First-principles data

When TiI3(ads) on Ti5Si3(0001) with Si/Ti termination is calculated with detailed balance with unit sticking on rev-vdW-DF2 (remark: this method missed its lab check on binding energies), the log10(k_d/s⁻¹) for desorption at 200 °C is -33.7, the log10(k_d/s⁻¹) for desorption at 300 °C is -24.7 and the log10(k_d/s⁻¹) for desorption at 400 °C is -18.4.
We ran detailed balance with unit sticking on r2SCAN+rVV10//rev-vdW-DF2 on AlH(CH3)I(ads) on Al3Ta(110) with Al termination (remark: the same calculation in rev-vdW-DF2 missed its lab check on binding energies) and found that its log10(k_d/s⁻¹) for desorption at 200 °C is -6.2, its log10(k_d/s⁻¹) for desorption at 300 °C is -2.1 and its log10(k_d/s⁻¹) for desorption at 400 °C is 0.8.